compound; space group; system; theory; E_f [eV]
Ti2Te; C2/m, monoclinic; neutral tellurium-site vacancy, Te-rich chemical potentials, position 4i, (x, y, z) = (0.43, 0, 0.8); r²SCAN; 3.29
Sc6WO12; R-3; neutral W vacancy, W-rich; r²SCAN; 15.34
SrCrO4; P21/c, monoclinic; neutral strontium-site vacancy, Sr-rich growth conditions; r²SCAN; 11.49
AgCrF7; Pnma, orthorhombic; neutral fluorine-site vacancy, 4c position, (x, y, z) = (0.11, 0.25, 0.64), fluorine-rich environment; r²SCAN; 1.27
Ba3BiP; Pnma, orthorhombic; neutral phosphorus-site vacancy, P-rich growth conditions; r2SCAN+rVV10; 3.19
RbBF4; Pnma; neutral F vacancy, site 8d at 0.08 0.04 0.81, F-rich; r²SCAN; 6.67
C49 HfSi2; Cmcm; neutral Hf vacancy, Hf-rich; r²SCAN; 3.09
LiNbO2; P63/mmc, hexagonal; neutral oxygen-site vacancy, O-rich growth conditions; r²SCAN; 6.02
UCu4Al8; I4/mmm, tetragonal; neutral copper-site vacancy, Cu-rich growth conditions; r²SCAN; 1.07
pyrite-type FeSe2; -; neutral selenium-site vacancy, Se-rich growth conditions; r²SCAN; 2.79
alpha-NdIr2Si2; -; neutral neodymium-site vacancy, Nd-rich growth conditions; r²SCAN; 4.32
C8H8CdN6S2; P21/c, monoclinic; neutral carbon-site vacancy, lattice site 4e, (x, y, z) = (0.44, 0.03, 0.09), at the C-rich chemical potential; r2SCAN+rVV10; 1.18
In2TeSe2; I41md, tetragonal; neutral indium-site vacancy, In-rich growth conditions; r2SCAN+rVV10; 3.14
K3Lu(PO4)2; P-3, trigonal; neutral phosphorus-site vacancy, P-rich growth conditions; r²SCAN; 12.67
fluorite-type PtSn2; -; neutral platinum-site vacancy, Pt-rich growth conditions; r²SCAN; 1.98
Bi2SiO5; Cmc21, orthorhombic; neutral bismuth-site vacancy, Bi-rich growth conditions; r²SCAN; 6.17
hexagonal YInO3; P63cm, hexagonal; neutral indium-site vacancy, In-rich growth conditions; r²SCAN; 8.44
URuB4; Cmmm, orthorhombic; neutral ruthenium-site vacancy, Ru-rich growth conditions; r²SCAN; 2.19
Nd2Co3Al9; Cmcm, orthorhombic; neutral neodymium-site vacancy, Nd-rich growth conditions; r²SCAN; 3.12
HgO; P3221; neutral O vacancy, O-rich; r2SCAN+rVV10; 1.35
orthorhombic CuNb2O6; -; neutral copper-site vacancy, Cu-rich growth conditions; r²SCAN; 3.65
Ba5Ta2O9(O2); C2/c, monoclinic; neutral oxygen-site vacancy, 8f site at (0.11, 0.46, 0.5), O-rich conditions; r²SCAN; 0.97
hexagonal MoTe2; -; neutral tellurium-site vacancy, Te-rich growth conditions; r2SCAN+rVV10; 2.84
Cu2P7; C2/m, monoclinic; neutral copper-site vacancy, Cu-rich chemical potentials, position 4i, (x, y, z) = (0.38, 0, 0.21); r²SCAN; 1.14
Y5Si4; Pnma, orthorhombic; neutral yttrium-site vacancy, 4c position, (x, y, z) = (0.14, 0.25, 0.01), yttrium-rich environment; r²SCAN; 1.71
Y5Ge3; P63/mcm; neutral Y vacancy, site 4d at 1/3 2/3 0, Y-rich; r²SCAN; 1.99
antiperovskite Y3SnC; -; neutral yttrium-site vacancy, Y-rich growth conditions; r²SCAN; 1.87
C3H9F6N3O2V2; P2221, orthorhombic; neutral oxygen-site vacancy, O-rich growth conditions; r2SCAN+U+rVV10; 3.64
C4H20MnN4Te2; C2/c, monoclinic; neutral hydrogen-site vacancy, 8f site at (0.06, 0.12, 0.33), H-rich conditions; r2SCAN+rVV10; 1.24
Mg2P2Se6; R-3, rhombohedral; neutral selenium-site vacancy, Se-rich growth conditions; r2SCAN+rVV10; 1.31
BiSbTe3; P2/m, monoclinic; neutral antimony-site vacancy, Sb-rich growth conditions; r2SCAN+rVV10; 1.19
Mg3CdO4; Pmn21, orthorhombic; neutral oxygen-site vacancy, under O-rich growth conditions, 2a site at x = 0, y = 0.2, z = 0.63; r²SCAN; 5.05